Simulation summary

gaseous Si(OMe)3(OiPr)⁺, doublet, cation of: isopropoxytrimethoxysilane; ωB97X-D3(BJ); zero-point energy E_ZP 6.174 eV